Computed values

crystal, space group, system, functional, remark, result
HgGe22P6H6, R-3, -, DFT-r2SCAN, -, formation energy 0.06 eV per atom
CuAlSi2As4, I-4, -, DFT-r2SCAN, -, volume 21.1 Å³ per atom
Ag2BeSiO4, I-4, -, DFT-PBEsol, -, computed least direct gap 1.23 eV
Ti2O2N, C2/m, -, DFT-r2SCAN, -, formation energy -2.74 eV per atom
Pd3PtHg4, I4/mmm, -, "phonons alone in r2SCAN, at 300 K", -, mean free path of electrons at 300 K in r2SCAN 30.7 nm
chalcopyrite BeGeAs2(112) surface, -, -, DFT-r2SCAN, may be polar, surface energy 1.06 J/m²
BaSr7Ga4Nb4O24, P-43m, -, PBE0, -, formation energy -2.81 eV per atom
Mg2CdAs2, I41/acd, -, DFT-r2SCAN, -, density 4.26 g/cm³; energy above competing phases 6 meV/atom; cohesive energy 2.63 eV/atom
ZnGaF5, P-1, -, DD-r2SCANH with spin-orbit coupling, -, excess of the least direct gap over the band gap by DD-r2SCANH 0.09 eV
Sr2Zr7O16, R-3, -, DFT-HSE06, -, computed least direct gap 5.83 eV; computed band gap with spin-orbit coupling 5.67 eV
L12 Cu3Al, -, -, "r2SCAN, from the optical spectrum", -, plasma energy of the free electrons 9.02 eV
Cu2Ge, P-62m, -, DFT-r2SCAN, -, density 7.98 g/cm³; energy above competing phases 197 meV/atom; cohesive energy 3.69 eV/atom; states at Fermi level 0.33 per eV per atom
LiAl2Ti2NbO10(100) surface, Amm2, -, DFT-r2SCAN, -, surface energy 1.05 J/m²
CuB3SeS3, C2/m, -, Boltzmann equation in r2SCAN, -, "share of the lattice thermal conductivity that is tunnelling between modes at 300 K by the Boltzmann equation in r2SCAN 9.36 %; ratio of the lattice thermal conductivity in r2SCAN at 300 K in the best direction to that in the worst 4.6; lattice thermal conductivity in r2SCAN at 300 K in the worst direction 1.20 W/(m K); mean width of the phonons, as a share of their frequency, in r2SCAN at 300 K 4.4 %; mean lattice thermal conductivity at 300 K by the Boltzmann equation in r2SCAN 3.15 W/(m K)"
ScAlO3, P63cm, temperature: 300, Boltzmann equation in r2SCAN, -, "mean lattice thermal conductivity in r2SCAN at 300 K 17.4 W/(m K); lattice thermal conductivity in its worst direction at 300 K by the Boltzmann equation in r2SCAN 17.17 W/(m K); ratio of the best direction's lattice thermal conductivity to the worst's at 300 K by the Boltzmann equation in r2SCAN 1.05; mean width of the phonons, as a share of their frequency, at 300 K by the Boltzmann equation in r2SCAN 1.20 %; share of the lattice thermal conductivity that is tunnelling between modes at 300 K by the Boltzmann equation in r2SCAN 6.00 %"
RbCuTe2Se2, P212121, -, DFT-HSE06, -, computed band gap 1.45 eV